Simulation summary

formula; symmetry; functional; result
Ca3AsN; P63/mmc; r2SCAN+rVV10; "density 3.20 g/cm³; energy above competing phases 113 meV/atom; cohesive energy 4.12 eV/atom"
ZrSe₂; R-3m; r2SCAN+D4; energy of formation -1.6 eV/atom
Cs₃Rb(O₂)₂; Pmm2; r2SCAN+rVV10; theoretical least direct gap 2.14 eV
TeOF2; P41; r2SCAN; "highest vibration at Γ, without the longitudinal shift 822 cm⁻¹; strongest Raman line between 120 and 400 cm⁻¹ 372 cm⁻¹; scattering efficiency of the strongest Raman line between 120 and 400 cm⁻¹ 52.9 10⁻⁹ per cm and steradian; scattering efficiency of all the Raman lines between 120 and 400 cm⁻¹, longitudinal ones aside 357.9 10⁻⁹ per cm and steradian; share of the strongest Raman line between 120 and 400 cm⁻¹ in the spectrum's area 4 %"
LiY₂Ru₂I₃; P2₁/m; r2SCAN+rVV10; energy of formation -1.0 eV/atom
chalcopyrite ZnSiN₂; -; HSE06; theoretical band gap 4.6 eV
CsLiHfSe3; Cmcm; r2SCAN; theoretical band gap 1.5 eV
BaPb₂P₂; R3m; r2SCAN; volume 31 Å³/atom